First-principles data

| crystal | case | theory | remark | passivation reaction energy (negative if exothermic) exchanging atoms with α-rhombohedral B and Ge (Fermi level at mid-gap of Ge) [eV] |
|---|---|---|---|---|
| Ge dangling bond (backed by three O) with B in place of the Ge near the interface of GeO2 on Ge(001) | 3.6 Å into the a-GeO$_2$ from interface 2 | r2SCAN meta-GGA | one site in one model; a nearby site is lower; a lower state of another sort isn't counted; not checked against measurements | -3.39 |